ZrGe$_{0.35}$Si$_{0.65}$O$_{4}$ (No. 88), substitutionally disordered alloy / r2SCAN / ΔE$_{mix}$ 3.9 meV/atom / interaction parameter Ω 0.103 eV per shared site / density 5.46 g/cm3 / (V − V$_{Vegard}$)/V$_{Vegard}$ 0.1 %